Calculated properties

| Crystal | System | Theory | Remark | Thermochemical onset at 0 K [eV] |
|---|---|---|---|---|
| the gas-phase ion-pair formation e⁻ + Si2H3 → SiH2⁻ + SiH⁺ + e⁻ | parent molecule: disilenyl radical | B2GP-PLYP-D3(BJ)//ωB97X-D3(BJ) | not checked against measurements | 9.30 |